First-principles data

a-InGaZnO (In:Ga:Zn = 2:1:3), O atom (bonded to 2 In, 1 Ga and 1 Zn; 3.89 Å from the defect) at an O vacancy (charge +2; the missing O was bonded to 3 In and 1 Zn; nearest metals In at 2.1 Å, In at 2.4 Å, In at 2.7 Å, Zn at 2.8 Å and Zn at 3.4 Å)
functional: LAK on r²SCAN geometries
remark: such values missed their lab check; a learned potential made the glass; includes a lasting rearrangement of the glass
¹⁷O NMR quadrupolar coupling parameter C_Q: 2.32 MHz

fluorinated monoclinic HfO2(-111), with 18.3 F per nm², surface Hf atom (bonded to 4 F and 4 O; 2.2 Å below the adsorbate-free surface's top heavy atom) beside intact adsorbed dicobalt hexacarbonyl tert-butylacetylene, coverage 0.76 per nm²
functional: HSE06 ΔSCF on r²SCAN+rVV10 geometries
remark: its lab check passed, but had no case like this; the surface is metastable, as it has a lower form; its calibration, in a metal, may not carry over; a bond of the surface opens; less sure, as electrons probably drifted into a level that the hole pulls down; less sure for a transition metal in a compound
Hf 4f7/2 binding energy (referenced to the vacuum level of the adsorbate-free surface, calibrated to one measured line): 24.87 eV

Rh(acac)3* -> Rh(CH3C(O)CHC(CH2)O)(acac)2* + H* on Rh(111), C2H5 precoverage 3.2 per nm², 1.57 nm² cell, acac: acetylacetonate
functional: harmonic transition-state theory on r²SCAN+rVV10//rev-vdW-DF2
remark: the same calculation in rev-vdW-DF2 missed its lab check on clean surfaces' barriers; the slab's lower magnetic state isn't used; may be too fast, as any rise to the separated fragments isn't counted
lg(k_fwd/s⁻¹) at 200 °C: 9.7
lg(k_fwd/s⁻¹) at 300 °C: 10.3
lg(k_fwd/s⁻¹) at 400 °C: 10.7

bimolecular oxidative-addition reaction between W(CO)5(g) and GeH4(g) producing WH(GeH3)(CO)5(g)
functional: PBE0-D3(BJ)//ωB97X-D3(BJ)
remark: the same calculation in ωB97M-V missed its lab check on transition metals' reaction enthalpies; a species has a lower, rearranged form
ΔH_rxn at 298 K: -64.2 kJ/mol

CH(ads) on N-precovered Ir(111) with an N areal density of 5.8 × 10^14 cm⁻², lateral cell area: 1.03 nm²
functional: optB88-vdW//rev-vdW-DF2
remark: the same calculation in rev-vdW-DF2 missed its lab check on clean surfaces
energy of formation from CH4(g) and H2(g): 1.21 eV
change in adsorption energy relative to the clean surface (positive = weaker binding): 0.73 eV

Mo(110)-(2×1)-O (θ = 1/2, 3-fold hollow sites), C atom (bonded to O and Ru) of intact adsorbed tricarbonyl(1,3-cyclohexadiene)ruthenium, surface coverage 0.89 nm⁻²
functional: PBEsol ΔSCF on r²SCAN+rVV10 geometries
remark: not checked against measurements; a bond of the surface opens
core-level C 1s binding-energy shift (relative to C bonded to O and Ru in gaseous Ru(chd)(CO)3, after adding the adsorbate-free surface's work function): -1.61 eV

the aqueous cleavage of the Ga-O bond of GaCl2(H2O)-OGa(OH)2(H2O) (a cluster model of Ga2O3) by water, 3 further explicit waters, in pure water, hydrolysis
functional: ωB97M-V/C-PCM//B3LYP-D4
remark: this method missed its lab check; the metal has fewer neighbors than in many solids, so may react far more easily than its film; the metal may hold too few waters; ωB97M-V's barriers on metals are below measured ones; forms with a further bridge, which can be much lower, were left out
largest free energy barrier at 25 °C measured from the reactants or any preceding minimum: 24.1 kJ/mol
base-10 logarithm of the per-bond Eyring rate (s⁻¹) in neat water at 25 °C: 8.6

amorphous Ga-Zn oxide (Ga:Zn = 1:2), Ga atom (bonded to 5 O; 3.61 Å from the defect) at interstitial H (charge -1; as a hydroxyl; nearest metals Zn at 2.4 Å, Zn at 2.6 Å, Zn at 2.6 Å, Zn at 2.6 Å and Zn at 2.7 Å)
functional: DFT (r2SCAN)
remark: not checked against measurements; a learned potential made the glass; metals trap two of the electrons, and in HSE06 such forms are almost never as stable as charge +1; includes a lasting rearrangement of the glass; without the cell's charged background, about 0.2 eV higher per unit of positive charge; with the core hole its sign may differ
initial-state gallium 1s core-electron binding energy minus its mean value in the film without defects: -0.11 eV
initial-state Ga 1s core-level shift (CLS) from the same atom's binding energy in the pristine structure: 0.07 eV

zinc-blende GaAs [F-43m], Au on Ga's site, charge 0, spin 1, about C3v symmetry, nucleus: Au with 4 As at 2.47 to 2.53 Å, part of the defect and with the most spin
functional: r²SCAN on HSE06 geometries
remark: the ground state is unsure; sensitive to the k-mesh
local spin population from Voronoi analysis: 0.316 electrons

Li-doped CdTe (F-43m, 9.0×10²⁰ cm⁻³, 6.25% of Cd sites substituted), periodically repeated neutral impurity, at the pure host's r2SCAN+rVV10 lattice constants, SOC not included
functional: LAK on r²SCAN geometries
remark: not checked against measurements
ΔEV on doping (host-core aligned): 0.044 eV
spectral weight retained by the valence band edge: 98 %
proportion of the VBM wavefunction residing on Li: 0.4 %
EC(doped) − EC(undoped) with the host cores aligned: 0.171 eV
Bloch spectral weight of the CB edge: 96 %
projection of the CBM state onto Li: 0.6 %

gas-phase abstraction Rh(EtCp)(chd) + OH → Rh(cyclo[C(CHCH3)CHCHCHCH])(chd) + H2O, chd: 1,3-cyclohexadiene
functional: PBE0-D3(BJ)//ωB97X-D3(BJ)
remark: the same calculation in ωB97M-V missed its lab check on activation energies; a lower saddle may exist
activation enthalpy at 298 K relative to the separated reactants on the doublet surface: -19.2 kJ/mol

aluminum antimonide [F-43m, no. 216], C_Sb at the (111) intrinsic stacking fault, charge state -1
functional: PBEsol on rescaled r²SCAN geometries (VASP)
remark: not checked against measurements; uncertain by about 0.005 eV from the potential step across the fault
dopant segregation energy at the site closest to the fault plane, taken from the side of the polar fault with the lower dopant energy, negative values meaning segregation is favored: 0.034 eV
dopant segregation energy at the most favorable site near the fault, taken from the side of the polar fault with the lower dopant energy, negative values meaning segregation is favored: 0.012 eV

reaction Ir(C2H4)2(Cp)* → Ir(cyclo[CCHCHCHCH])(C2H4)2* + H* on Si-terminated IrSi(011) (axes b < a < c)
functional: harmonic transition-state theory on rev-vdW-DF2
remark: this method missed its lab check on barriers; the barrier may be far too high, as the path may not begin at the reactant's lowest pose
lg(k_fwd/s⁻¹) at 200 °C: 2.1
lg(k_fwd/s⁻¹) at 300 °C: 4.2
lg(k_fwd/s⁻¹) at 400 °C: 5.7
log10 of the reactive uptake coefficient per gas-surface collision at T = 300 °C: -0.5

reaction CoCl2* + SiCl3* → CoCl* + SiCl4* on the Co/Si-terminated CoSi2(110) surface
functional: RPBE//rev-vdW-DF2
remark: the saddle is only one stage's, and another may be higher; a much lower path may exist; DFT didn't follow the whole path
energy barrier measured from the isolated adsorbed reactants: 2.07 eV

amorphous form of Ga2O3, Ga atom (bonded to 5 O; 2.65 Å from the defect) at interstitial H (charge +1; as a hydroxyl; nearest metals Ga at 2.4 Å, Ga at 2.7 Å, Ga at 3.1 Å, Ga at 3.3 Å and Ga at 3.3 Å)
functional: LAK on r²SCAN geometries
remark: such values missed their lab check; a learned potential made the glass
⁷¹Ga QCC (C_Q): -20.4 MHz

amorphous GeSe network, reaction Ge-Se + CH3OH → Ge-OCH3 + H-Se of one molecule with one Ge-Se bond, one representative reaction site, 2.42 Å bond, target Ge linked to 3 Se and 1 Ge, leaving-group Se linked to 2 Ge at 93° to that bond
functional: r²SCAN+rVV10
remark: barely checked against measurements; a learned potential made the glass; probably about 0.2 eV too low, to judge by coupled cluster on molecules; leaves out any barrier to the bond's final parting; a higher saddle may lie on the way
transition state energy ETS (referenced to the free gas and pristine glass): 2.61 eV
E_act with respect to the molecule's most favorable state next to the bond: 1.58 eV

perovskite BaZrO3 with 1 W substituting for Zr and 1 Ba vacancy per 8 formula units, most stable configuration found, cell and ions fully relaxed, R3m symmetry
functional: DFT (PBEsol)
remark: not checked against measurements
theoretical bandgap energy: 2.44 eV

Al-Ir compound Al3Ir [P63/mmc, no. 194]
functional: PBEsol on rescaled r²SCAN geometries
remark: not checked against measurements
area-normalized bulk ballistic conductance G_bal/A along [10-10] at room temperature: 0.264 ×10¹⁵ S/m²

h-boron nitride [P63/mmc, no. 194], boron-site carbon next to a vacant nitrogen site, at the measured lattice, charge +1, spin 1/2, about C2v symmetry, nucleus: B with 3 N at 1.44 to 1.45 Å, 5.16 Å from the atom with the most spin, mean of 2 alike
functional: PBEsol on HSE06 geometries
¹¹B isotropic HFCC: 7.64 MHz
dipolar hyperfine coupling T of ¹¹B (A∥ = a_iso + 2T): 1.04 MHz
¹¹B nuclear quadrupole coupling eQV_zz/h: 3.46 MHz
local spin population from Voronoi analysis: 0.007 electrons

amorphous In-Ga-Zn oxide (In:Ga:Zn = 4:1:1), O atom (bonded to 2 In, 1 Ga and 1 Zn at 1.84 to 2.52 Å), defect-free, quenched sample 5
functional: HSE06 on r²SCAN geometries
remark: such values missed their lab check; a learned potential made the glass
¹⁷O NMR quadrupolar coupling parameter C_Q: -3.33 MHz

gallium(III) nitride, nitrogen-site sulfur next to gallium-site scandium, charge +1, C3v symmetry, local vibrational mode: the highest of 2, 2-fold degenerate, in a phonon gap
functional: DFT (r2SCAN)
remark: its lab check passed, but had no case like this
harmonic frequency: 397 cm⁻¹
harmonic LVM frequency with the defect's S as S-34 instead of S-32: 388 cm⁻¹

Al2O3(1-102) (α phase, clean surface), O atom (in C5H7O2; bonded to C, and to Al of the surface; accepting an H bond from O; one of 2 alike) of reacted acetylacetone (enol) (split into C5H7O2 (on Al) and H (on O)), surface coverage 0.82 nm⁻²
functional: HSE06 ΔSCF on r²SCAN+rVV10 geometries
remark: not checked against measurements; other products may be lower
O 1s binding energy shift relative to O bonded to C in gas-phase acetylacetone: -0.28 eV

Fe_6/β-Si3N4(0001) (bare surface), most favorable adsorption geometry found, cluster unreacted with the surface
functional: DFT (PBEsol)
remark: the same calculation in r2SCAN+rVV10 missed its lab check; an atom lies within the surface; its magnetic state differs between methods; the surface is metastable, as it has a lower form; the flat form isn't level
binding energy of one atom to the rest of the adsorbed cluster, relative to an isolated adatom (positive if bound): -0.30 eV

a-InGaZnO (In:Ga:Zn = 3:1:2), O atom (bonded to 3 In and 1 Ga; 3.07 Å from the defect) at an O vacancy holding one H (charge +1; as H on metal; the missing O was bonded to 1 In and 2 Zn; nearest metals Zn at 1.9 Å, Zn at 2.0 Å, In at 2.1 Å, In at 3.3 Å and Ga at 3.4 Å)
functional: HSE06 on r²SCAN geometries
remark: such values missed their lab check; a learned potential made the glass
¹⁷O NMR quadrupolar coupling parameter C_Q: 3.58 MHz

HfF4 adsorbed on Hf/N-terminated HfN(100)
functional: rev-vdW-DF2
ΔZPE of adsorption: 0.02 eV
net Bader charge of the adsorbate: -0.91 e
adsorption-induced work function change at a coverage of one adsorbate per 1.03 nm²: 1.08 eV
highest harmonic wavenumber of the adsorbate: 610 cm⁻¹

the reaction N2H4* → NH2NH* + H* on Ru(0001) precovered with 1.3 hfac per nm², 1.59 nm² cell, hfac: hexafluoroacetylacetonate
functional: harmonic transition-state theory on optB88-vdW//rev-vdW-DF2
remark: the same calculation in rev-vdW-DF2 missed its lab check on clean surfaces' barriers
lg(k_fwd/s⁻¹) at 200 °C: 3.0
lg(k_fwd/s⁻¹) at 300 °C: 4.8
lg(k_fwd/s⁻¹) at 400 °C: 6.2
log10 of the site-normalized backward rate constant in s⁻¹ at unit coverages, 300 °C: 0.6

amorphous Ga-Zn oxide (Ga:Zn = 5:1), O atom (bonded to 2 Ga and 1 Zn; 3.90 Å from the defect) at an O vacancy holding two H (charge +2; as one H on metal and a hydroxyl; the missing O was bonded to 2 Ga and 1 Zn; nearest metals Ga at 1.8 Å, Ga at 2.1 Å, Zn at 2.5 Å, Ga at 2.9 Å and Ga at 3.1 Å)
functional: LAK on r²SCAN geometries
remark: such values missed their lab check; a learned potential made the glass
¹⁷O NMR quadrupolar coupling parameter C_Q: 5.11 MHz

ligand-transfer intermediate in the gas-phase reaction NiCl2 + Al(C2H5)3 → Ni(C2H5)Cl + Al(C2H5)2Cl, triplet spin state, new bonds formed and old bonds not yet broken
functional: ωB97X-D3(BJ)
integrated spin density on the atoms of reactant 1: 1.74

parallel bilayer of boron phosphide sliding from Ab Bc to Ab Ca stacking, stacking listed bottom to top, anions in uppercase
functional: DFT-LDA
remark: not checked against measurements; the LDA lacks long-range dispersion
Eb: 10.90 meV Å⁻²

amorphous SiO2 surface model (OH coverage = 4.1 nm⁻²), band of the O-H stretch of weakly hydrogen-bonded OH bonded to Si (one mode per cell) at the reacting site before the step O-H* + (O)2MoCl3* → (O)3MoCl2* + HCl (earlier: MoCl5 binds at O-H and loses Cl as HCl, then the grafted group loses Cl as HCl to another O-H), A_cell = 1.5 nm²
functional: r²SCAN+rVV10
remark: such values missed their lab check in r2SCAN+rVV10; one small patch, and a learned potential made the glass; noisy force constants; rough for a hydrogen-bonded group
anharmonic vibrational frequency in the Morse approximation: 3586 cm⁻¹

non-crystalline InGaZnO4 with OH, rearranged, then with 6.9 chlorine per nm² replacing OH, recoil ejection of ZnCl from the surface, outward-normal kick to the whole ZnCl group incl. shared ligands, 3 Zn-O, 1 Zn-Cl and 2 Cl-Zn bonds to the surface, Zn 1.70 Å below the highest atom, 1.16 nm² cell, 0 K
functional: RPBE on r²SCAN geometries
remark: not checked against measurements; a learned potential made the glass
E_removal (neutral ZnCl to infinite separation, unrelaxed): 6.42 eV

gas-phase silylation NbH3Cp2 + SiH4 → NbH3(SiH3)Cp + CpH
functional: PBE0-D3(BJ)//ωB97X-D3(BJ)
remark: not checked against measurements
ΔH_rxn at 298 K: 269.5 kJ/mol